Simulation summary

crystal, symmetry, method, electric field gradient Vzz at Na [×10²¹ V/m²], asymmetry parameter of the electric field gradient at Na, magnitude of the Na quadrupole coupling constant [MHz], highest NQR transition frequency for Na [MHz], electric field gradient Vzz at Ru [×10²¹ V/m²], asymmetry parameter of the electric field gradient at Ru
monoclinic K3NaRu2O8 (potassium sodium ruthenium oxide), C2/c, r2SCAN meta-GGA, -0.49, 0.58, 1.24, 0.655, 2.26, 0.86